HSEsol gives a nanosheet of orthorhombic GaInSe3 (space group #36) (1-layer) an electron effective mass of 0.25 m_e.